Computed values

Q: What does r²SCAN+rVV10 give for C6H38B2MgN18 in R-3, #148?
A: The average QTAIM charge of Mg is 1.75 e, the average QTAIM charge of B is 1.76 e, the average QTAIM charge of C is 1.70 e, the average QTAIM charge of N is -1.32 e and the average QTAIM charge of H is 0.22 e.